DFT results

a-GaZnO (Ga:Zn = 1:1), Ga atom (bonded to 5 O at 1.90 to 1.99 Å), defect-free, quenched sample 4
functional: LAK on r2SCAN geometries
remark: such values missed their lab check; a learned potential made the glass
quadrupole coupling C_Q of ⁷¹Ga: 15.5 MHz

bare Ru(10-10), recoil ejection of Ru from the surface, kick 50° from the outward normal at a random open azimuth to the Ru atom, which has 8 Ru-Ru bonds to the surface and is outermost, 0.92 nm² cell at 0 K, one trajectory after a recoil of 17.2 eV
functional: r2SCAN molecular dynamics
magnetic moment within the Ru's atomic spheres (at 14.08 fs): 1.16 μB
magnetic moment within the Ru's atomic spheres (at 29.16 fs): 1.74 μB
magnetic moment within the Ru's atomic spheres (at 42.95 fs): 2.37 μB
magnetic moment within the Ru's atomic spheres (at 58.91 fs): 2.70 μB
magnetic moment within the Ru's atomic spheres (at 77.38 fs): 2.89 μB
magnetic moment within the Ru's atomic spheres (at 100.45 fs): 3.02 μB

a-GaZnO (Ga:Zn = 1:5), O atom (bonded to 1 Ga and 2 Zn at 1.81 to 1.92 Å), defect-free, quenched sample 4
functional: r2SCAN with semicore states
remark: such values missed their lab check; a learned potential made the glass
quadrupole coupling C_Q of ¹⁷O: -4.41 MHz

gas-phase dissociation AsMe2(NEtMe)⁺ → AsMe2⁺ + NEtMe
functional: ωB97M-V//ωB97X-D3(BJ)
remark: not checked against measurements
dissociation energy at 0 K: 2.89 eV

the gas-phase dissociative electron attachment e⁻ + BMe2(dmp) → BMe2 + dmp⁻, dmp: 3-dimethylaminopropyl
functional: r2SCAN-D4//ωB97X-D3(BJ)
remark: not checked against measurements
thermochemical threshold energy at 0 K: 4.61 eV

CoSi2 (Fm-3m), cleavage through a sheet of B on Si sites in the (111) plane, fluorite-type structure, 2.05 B per nm² or 1 per 4 primitive cells of the plane, neutral cell, cut between atomic planes 1.53 Å apart, with Si outermost on both sides
functional: RPBE on rescaled r2SCAN geometries
remark: not checked against measurements
change in the rigid work of separation per B atom (from the pure crystal's): 0.59 eV
peak traction (in rigid separation, estimated at r2SCAN's peak opening): 26.3 GPa
relative change in the peak traction (from the pure crystal's, estimated at r2SCAN's peak opening): 4.5 %

AlAs (aluminium arsenide), Al_As defect, net spin 1 μB at charge -1 and 0 μB at charge -2
functional: HISS
remark: such values missed their lab check
emission width at 0 K (hole capture at charge -2): 0.21 eV

alpha-quartz germanium(IV) oxide, Au_Ge defect
functional: r2SCAN with HSE06 band edges
remark: not converged with the cell's size; spin-orbit coupling matters here, and is left out; less sure for a partly filled d or f shell; an unsure finite-size correction; a charge may not be stable; the host's gap may be too narrow
transition level above valence band (+3/+2): 1.23 eV
transition level below conduction band (+3/+2): 4.26 eV

amorphous In-Ga-Zn-O (In:Ga:Zn = 5:1:6), O atom (neighbours In at 2.03 Å (which has 5 O), In at 2.08 Å (3 O), In at 2.09 Å (5 O); 2.55 Å from the defect) at an O vacancy (charge 0; the missing O was bonded to 3 In; nearest metals In at 1.5 Å, In at 2.2 Å, In at 2.6 Å, In at 3.5 Å and Zn at 3.5 Å), 1 eV broadening, energy scale calibrated to ZnO's measured peak
functional: r2SCAN with a full core hole
remark: not checked against measurements; a learned potential made the glass; includes a lasting rearrangement of the glass
peak cross-section of the O K-edge absorption (1st of 4 peaks): 0.73 Mb
peak cross-section of the O K-edge absorption (2nd of 4 peaks): 0.59 Mb
peak cross-section of the O K-edge absorption (3rd of 4 peaks): 0.60 Mb
peak cross-section of the O K-edge absorption (4th of 4 peaks): 0.50 Mb

a-InGaZnO4 with 6.9 surface OH sites per nm², band of the N-H stretch of hydrogen-bonded NH bonded to C and Si (one mode per cell) at the reacting site before the step O-SiH2(NHtBu)* + H2O → O-SiH2(OH)* + tBuNH2 (earlier: SiH2(NHtBu)2 binds at O-H and loses NHtBu as tBuNH2), 1.2 nm² cell
functional: r2SCAN+rVV10
remark: such values missed their lab check in r2SCAN+rVV10; one small patch, and a learned potential made the glass
harmonic wavenumber: 3323 cm-1
harmonic wavenumber with D in place of H: 2429 cm-1

C on Ga's site with added H near the interface of Al2O3 on GaN(0001), 1.3 Å into the GaN from interface 1, the Ga face, (0001), of GaN against Al2O3
functional: HISS
remark: one site in one model; shallow levels aren't counted; the passivant doesn't stay bonded at the defect; includes a wider rearrangement of the stack; its depth differs with its charge
stable charge with the Fermi level at the VBM of GaN: 2 e
stable charge with the Fermi level at the CBM of GaN: -2 e

clean Al(111) surface, surface Al atom (bonded to 8 Al, and to O of the adsorbate; level with the adsorbate-free surface's top heavy atom; one of 2 alike) beside the adsorbed product of the step OMe* → O* + CH3* (earlier: OMe is adsorbed alone), coverage 0.91 per nm²
functional: r2SCAN+rVV10
remark: the product may have lower forms
shortest bond length Al-Al: 2.79 Å
longest bond length Al-Al: 2.89 Å
bond length Al-O (to the adsorbate): 1.83 Å

MgZnSe2 (P-4m2), Sb on Mg's site, an ordered alloy, with the pure elements as reservoirs
functional: rev-vdW-DF2 with HSE06 band edges
remark: not checked against measurements
formation energy with Fermi level in mid gap: 3.40 eV
most stable charge with Fermi level in mid gap: 1 e

anatase TiO2(101) without adsorbates, reaction AlCl3 → AlCl2* + Cl* (dissociative adsorption), 1.16 nm² cell
functional: transition-state theory on rev-vdW-DF2//r2SCAN+rVV10
remark: r2SCAN+rVV10 missed its lab check on barriers
log10 of the rate constant of crossing the barrier in s⁻¹ (from the adsorbed state, 100 °C): -0.1
log10 of the rate constant of crossing the barrier in s⁻¹ (from the adsorbed state, 200 °C): 2.6
log10 of the rate constant of crossing the barrier in s⁻¹ (from the adsorbed state, 300 °C): 4.3
log10 of the rate constant of crossing the barrier in s⁻¹ (from the adsorbed state, 400 °C): 5.5

free-standing (101) slab of tetragonal (P42/nmc) ZrO2 with 6 cation layers, indexed on a 3.6 × 3.6 × 5.2 Å cell, with 2 H2O taken up on each face, doped with 2 N for O and 1 O vacancy per 45 Å² cell, dopants in the middle layers
functional: r2SCAN on r2SCAN+rVV10 geometries
remark: not checked against measurements
solution energy (taking up NH3 and giving off H2O): 2.929 eV per N

antipolar orthorhombic HfO2 (space group Pbca) in which scandium substitutes for 3.12% of the cations and hydrogen for 1.56% of the anions, stress-free, one quasi-random Hf31ScO63H cell
functional: DFT-PBEsol
remark: not checked against measurements
energy relative to the polar Pca21 phase: -15.3 meV per formula unit

TiC (titanium(IV) carbide) (Fm-3m, No. 225), Sc_Ti defect
functional: optB86b-vdW on r2SCAN geometries
remark: not checked against measurements
solution energy (against bulk Sc and bulk Ti): 1.24 eV

Ti (titanium) (P63/mmc, No. 194), Ni_Ti defect
functional: RPBE on r2SCAN geometries
remark: not checked against measurements
solution energy (against bulk Ni): -0.08 eV

Ru diffusion along the Σ3 (111)[1-10] symmetric tilt grain boundary in fcc Rh
functional: DFT-r2SCAN
remark: this method missed its lab check; not relaxed in its magnetic state
segregation energy from its most stable site in bulk Rh (negative if bound): -0.02 eV

amorphous In-Ga-Zn-O (In:Ga:Zn = 2:3:1), O atom (bonded to 3 In and 1 Zn; 3.81 Å from the defect) at an O vacancy holding one H (charge +1; as H on metal; the missing O was bonded to 3 In and 1 Ga; nearest metals In at 2.3 Å, In at 2.4 Å, Ga at 2.4 Å, In at 2.5 Å and Ga at 2.8 Å)
functional: DFT-r2SCAN
remark: such values missed their lab check; a learned potential made the glass
quadrupole coupling C_Q of ¹⁷O: 2.50 MHz
field-gradient asymmetry η: 0.65

bare TiN(100), surface Ti atom (bonded to 5 N, and to Cl of the adsorbate; 0.1 Å below the adsorbate-free surface's top heavy atom; one of 3 alike) beside the adsorbed product of the step ZrCl4 → ZrCl3* + Cl*, coverage 0.86 per nm²
functional: RPBE ΔSCF on r2SCAN+rVV10 geometries
remark: its lab check passed, but had no case like this; its calibration, in a metal, may not carry over; the product may have lower forms
core-level Ti 2p3/2 binding energy (from the Fermi level, calibrated to one measured line): 454.80 eV

the reactant complex of the gas-phase abstraction Al(C2H5)3 + CF3 → Al(C2H4)(C2H5)2 + CHF3, doublet
functional: r2SCAN-D4//ωB97X-D3(BJ)
remark: not checked against measurements
enthalpy at 298 K relative to the separated reactants: -11.5 kJ/mol

aqueous cleavage of the Ti-N bond of Ti(OOH)(OH)2-NHTi(OH)3 (a cluster model of titanium nitride in peroxide) by H2O2 (keeping its O-O bond), 3 further explicit waters, etchant at 1 mol/L, a path on which the metal first binds the new group
functional: ωB97M-V/SMD//B3LYP-D4
remark: this method missed its lab check; the change with temperature is unreliable; the vibrations don't confirm a saddle; the metal has fewer neighbors than in many solids, so may react far more easily than its film; the metal may hold too few waters; ωB97M-V's barriers on metals are below measured ones; forms with a further bridge, which can be much lower, were left out
Gibbs energy barrier at 80 °C (largest rise from the reactants or any minimum reached first): 49.0 kJ/mol
log10 of the Eyring rate per bond in s⁻¹ (80 °C, 1 mol/L of etchant): 5.6

β-Si3N4(0001) with mixed NH2 (6.0 per nm²) and NH (6.0 per nm²) termination, reaction N-H* + TaCl5 → N-TaCl4* + HCl (first ligand exchange), 1.50 nm² cell
functional: RPBE//r2SCAN+rVV10
remark: not checked against measurements; other bonds change too
reaction energy (from the separated reactants to the separated products): 0.01 eV

HfSi2 (hafnium disilicide) (Cmcm, No. 63), C49 structure, axes c < a < b, in tension along [001], other stresses relaxed
functional: RPBE
true tensile stress (at 1% tensile strain): 2.11 GPa
true tensile stress (at 2.5% tensile strain): 5.12 GPa
true tensile stress (at 5% tensile strain): 9.34 GPa
true tensile stress (at 7.5% tensile strain): 12.3 GPa
true tensile stress (at 10% tensile strain): 14.7 GPa

Si (elemental silicon), nearest-neighbor Pt_Si–F_i pair, net spin 0 μB at charge +1 and 1 μB at charge 0, in a metastable form at charge 0
functional: DD-r2SCAN
remark: it has rearranged away from the named sites; from an extrapolated curve; such barriers missed their lab check, and real ones can be far lower
classical capture barrier from the configuration-coordinate curves (electron capture at charge +1): 0.24 eV
classical capture barrier from the configuration-coordinate curves (hole capture at charge 0): 1.55 eV

monoclinic HfO2 (P21/c), Nb on Hf's site next to Si on Hf's site, net spin 1 μB at charge +2 and 0 μB at charge +1
functional: DD-r2SCAN
remark: the same atoms are lower as another defect; the host itself traps this carrier about as well
transition level above valence band (+2/+1): 0.93 eV
transition level below conduction band (+2/+1): 5.65 eV

GaN (gallium mononitride), Pb_Ga defect, charge 0, spin 1/2, about C3v symmetry, nucleus: Ga with 4 N at 1.92 to 1.95 Å, 1.92 Å from the atom with the most spin, mean of 3 alike
functional: DD-PBE0 on HSE06 geometries
quadrupole coupling eQVzz/h of ⁶⁹Ga: -6.84 MHz
net spin on the atom (in its Voronoi cell): 0.000 electrons

amorphous In-Ga-Zn-O (In:Ga:Zn = 1:4:1), Ga atom (bonded to 4 O; 3.66 Å from the defect) at an O vacancy (charge 0; the missing O was bonded to 2 Ga and 1 Zn; nearest metals Ga at 1.6 Å, Zn at 1.7 Å, Ga at 2.2 Å, Ga at 2.6 Å and In at 3.3 Å)
functional: LAK on r2SCAN geometries
remark: such values missed their lab check; a learned potential made the glass
quadrupole coupling C_Q of ⁷¹Ga: 11.2 MHz

4H-carborundum, nearest-neighbor Mg_Si–H_i pair, on the quasi-cubic site of Si, net spin 1 μB at charge 0 and 0 μB at charge -1
functional: DFT-HSE06
remark: such barriers missed their lab check, and real ones can be far lower
Marcus capture barrier (hole capture at charge -1): 0.08 eV

amorphous In-Ga-Zn-O (In:Ga:Zn = 1:1:2), O atom (bonded to 2 Ga and 1 Zn; 3.42 Å from the defect) at an O vacancy (charge 0; the missing O was bonded to 2 Ga and 1 Zn; nearest metals Ga at 1.5 Å, Ga at 1.7 Å, Zn at 2.0 Å, Zn at 3.5 Å and Ga at 3.6 Å)
functional: HSE06 on r2SCAN geometries
remark: such values missed their lab check; a learned potential made the glass
quadrupole coupling C_Q of ¹⁷O: 5.76 MHz

transition state of the gas-phase abstraction ScCp2Cl + SiCl3 → ScCp2 + SiCl4, doublet path
functional: ωB97X-D3(BJ)
magnitude of the imaginary frequency: 49 cm-1
Sc-Cl distance (additional bond between the two reactants): 2.65 Å
Sc-Cl Mayer bond order (additional bond between the two reactants): 0.49
Sc-Si distance (additional bond between the two reactants): 2.71 Å
Sc-Si Mayer bond order (additional bond between the two reactants): 0.41
total Hirshfeld charge on the first reactant's atoms: 0.07 e